DFT results

| compound | space group | case | functional | result |
|---|---|---|---|---|
| yttrium scandium indium nitride YScIn2N4 | I4/mmm | [001]–[100] shear strain: +3% | DFT (PBE) | mean distance to the nearest neighbour 2.325 Å; shortest distance from Sc to its first shell of neighbours 2.268 Å; longest distance from Sc to its first shell of neighbours 2.364 Å |
| scandium aluminum nitride Sc3AlN4 | Cmmm | uniaxial ε_[001] = +2%, ε_⊥ = 0 | DFT-LDA | mean distance to the nearest neighbour 2.164 Å; shortest distance from Sc to its first shell of neighbours 2.185 Å; longest distance from Sc to its first shell of neighbours 2.243 Å |
| WSSe | Cm | uniaxial ε_[010] = +3%, ε_⊥ = 0 | PBE+D3(BJ) | mean distance to the nearest neighbour 2.450 Å; shortest distance from S to its first shell of neighbours 2.400 Å; longest distance from S to its first shell of neighbours 2.432 Å |
| MnHg intermetallic | P4/mmm | constrained to the PdHg lattice | DFT (PBEsol) | mean distance to the nearest neighbour 2.838 Å; mean distance from the Mn site to its 12 nearest neighbours 2.900 Å |
| In2BrI | Cm | (001)-plane biaxial strain: +2%, cell clamped out of plane | DFT-LDA | mean distance to the nearest neighbour 3.077 Å; shortest distance from Br to its first shell of neighbours 2.985 Å; longest distance from Br to its first shell of neighbours 3.322 Å |
| zirconium silicide ZrSi | Cmmm | constrained to the TiSi lattice | DFT (PBEsol) | mean distance to the nearest neighbour 2.617 Å; mean distance from the Zr site to its 12 nearest neighbours 2.720 Å |
| LaRh5 intermetallic | P6/mmm | constrained to the LaCo5 lattice | DFT (PBEsol) | mean distance to the nearest neighbour 2.494 Å; mean distance from the Rh site to its first shell of neighbours 2.437 Å |
| scandium indium nitride Sc7InN8 | P2/m | (001)-plane biaxial strain: +3%, cell clamped out of plane | DFT (PBE) | mean distance to the nearest neighbour 2.293 Å; shortest distance from N to its first shell of neighbours 2.251 Å; longest distance from N to its first shell of neighbours 2.398 Å |
| lanthanum lead tantalum oxide LaPb2TaO6 | C2/m | (001)-plane biaxial strain: +3%, cell clamped out of plane | DFT (PBEsol) | mean distance to the nearest neighbour 2.155 Å; shortest distance from O to its first shell of neighbours 1.984 Å; longest distance from O to its first shell of neighbours 2.044 Å |
| PbNb2O6 | R3 | +1.5% biaxial strain in the (0001) plane, other dimensions held | DFT (PBEsol) | mean distance to the nearest neighbour 1.975 Å; shortest distance from Pb to its first shell of neighbours 2.300 Å; longest distance from Pb to its first shell of neighbours 3.016 Å |
| PdNiGeSi | Pmn21 | [100]–[010] shear strain: +2.25% | DFT (PBE) | mean distance to the nearest neighbour 2.387 Å; shortest distance from Si to its first shell of neighbours 2.352 Å; longest distance from Si to its first shell of neighbours 2.848 Å |
| tin bromide SnBr2 | Pnma | (001)-plane biaxial strain: -3.6%, cell clamped out of plane | rev-vdW-DF2 | mean distance to the nearest neighbour 2.900 Å; shortest distance from Br to its first shell of neighbours 2.883 Å; longest distance from Br to its first shell of neighbours 2.934 Å |
| Li2LaIn intermetallic | Fm-3m | constrained to the Li2LuIn lattice | DFT (PBE) | mean distance to the nearest neighbour 2.933 Å; mean distance from the La site to its 8 nearest neighbours 2.933 Å |
| Ga2SeTe2 | - | sheet, on the lattice of Sb2SeTe2 | DFT (PBE) | mean distance to the nearest neighbour 2.816 Å; height between the outermost atoms 6.072 Å; mean distance from the Ga site to its 6 nearest neighbours 2.881 Å |
| TiSnGe2O8 | Cmmm | on the lattice of HfSnGe2O8 | DFT (PBEsol) | mean distance to the nearest neighbour 1.953 Å; mean distance from the Ti site to its 6 nearest neighbours 1.984 Å |
| ScGaP2O8 | P-4 | (001)-plane biaxial strain: +2%, cell clamped out of plane | DFT (PBEsol) | mean distance to the nearest neighbour 1.599 Å; shortest distance from Sc to its first shell of neighbours 1.954 Å; longest distance from Sc to its first shell of neighbours 1.954 Å |
| tungsten niobium carbide W2NbC3 | P-3m1 | constrained to the Ta2NbC3 lattice | DFT (PBE) | mean distance to the nearest neighbour 2.220 Å; mean distance from the W site to its 6 nearest neighbours 2.225 Å |
| strontium calcium cadmium antimonide SrCaCd4Sb4 | P-3m1 | (0001)-plane biaxial strain: +1%, cell clamped out of plane | DFT (PBEsol) | mean distance to the nearest neighbour 2.966 Å; shortest distance from Ca to its first shell of neighbours 3.246 Å; longest distance from Ca to its first shell of neighbours 3.246 Å |
| AuAgSn2 intermetallic | Imm2 | constrained to the AuCuSn2 lattice | DFT-LDA | mean distance to the nearest neighbour 2.658 Å; mean distance from the Ag site to its 8 nearest neighbours 2.707 Å |
| Pb2Si4CGe5 | P3m1 | constrained to the Sn2Si4CGe5 lattice | DFT (PBE) | mean distance to the nearest neighbour 2.335 Å; mean distance from the Pb site to its 4 nearest neighbours 2.650 Å |
| Zr3Cd intermetallic | Pm-3m | constrained to the Zr3Al lattice | DFT (PBE) | mean distance to the nearest neighbour 3.098 Å; mean distance from the Cd site to its 12 nearest neighbours 3.098 Å |
| SnSSe | - | isolated sheet | DFT (r2SCAN) | mean distance to the nearest neighbour 2.619 Å; height between the outermost atoms 3.196 Å; lattice constant a 3.757 Å; lattice constant b 6.492 Å; mean distance from the Sn site to its 6 nearest neighbours 2.646 Å |
| CuPt-ordered InGaP2 | - | (0001)-plane biaxial strain: +1.5%, cell clamped out of plane | DFT (PBE) | mean distance to the nearest neighbour 2.454 Å; shortest distance from In to its first shell of neighbours 2.550 Å; longest distance from In to its first shell of neighbours 2.590 Å |
| bismuth antimonide BiSb | P2/m | [001]–[010] shear strain: +1.5% | DFT (PBEsol) | mean distance to the nearest neighbour 2.971 Å; shortest distance from Sb to its first shell of neighbours 2.919 Å; longest distance from Sb to its first shell of neighbours 3.503 Å |
| CdI2-type MgBr2 | - | (0001)-plane biaxial strain: +1%, cell clamped out of plane | PBE+D3(BJ) | mean distance to the nearest neighbour 2.681 Å; shortest distance from Br to its first shell of neighbours 2.681 Å; longest distance from Br to its first shell of neighbours 2.681 Å |
| HfSeO | - | isolated sheet, both in-plane lattice constants changed by +1% | DFT (PBEsol) | mean distance to the nearest neighbour 2.303 Å; height between the outermost atoms 2.506 Å; shortest distance from Hf to its first shell of neighbours 2.138 Å; longest distance from Hf to its first shell of neighbours 2.138 Å |
| Sn4S3Se | Cmmm | (001)-plane biaxial strain: +2.25%, cell clamped out of plane | DFT (PBEsol) | mean distance to the nearest neighbour 2.919 Å; shortest distance from S to its first shell of neighbours 2.888 Å; longest distance from S to its first shell of neighbours 2.963 Å |
| VNb2CN2 | P-6m2 | constrained to the TaNb2CN2 lattice | DFT (PBEsol) | mean distance to the nearest neighbour 2.200 Å; mean distance from the V site to its 6 nearest neighbours 2.152 Å |
| NbS2 | - | sheet | DFT (PBEsol) | mean distance to the nearest neighbour 2.461 Å; height between the outermost atoms 3.082 Å; lattice constant a 3.323 Å; mean distance from the Nb site to its 6 nearest neighbours 2.461 Å |
| gallium aluminum nitride GaAl3N4 | Cm | (001)-plane biaxial strain: -2.25%, cell clamped out of plane | DFT (PBEsol) | mean distance to the nearest neighbour 1.869 Å; shortest distance from N to its first shell of neighbours 1.857 Å; longest distance from N to its first shell of neighbours 1.923 Å |
| NbWS4 | - | sheet, +2% biaxial strain in its plane | DFT (PBE) | mean distance to the nearest neighbour 2.444 Å; height between the outermost atoms 3.096 Å; shortest distance from Nb to its first shell of neighbours 2.475 Å; longest distance from Nb to its first shell of neighbours 2.508 Å |
| aluminum gallium oxide Al3GaO6 | Cm | (010)-plane biaxial strain: -4.5%, cell clamped out of plane | DFT (PBEsol) | mean distance to the nearest neighbour 1.753 Å; shortest distance from Ga to its first shell of neighbours 1.877 Å; longest distance from Ga to its first shell of neighbours 2.004 Å |